{"compound": "ZrTiO4", "space_group": "P-4m2", "system": "at 5 GPa", "method": "DFT-PBEsol", "remark": "doubtful", "average electron effective mass [mₑ]": 0.97}
{"compound": "TiHfPb2O6", "space_group": "R3m, rhombohedral", "method": "DFT-PBEsol", "average electron effective mass [mₑ]": 1.28}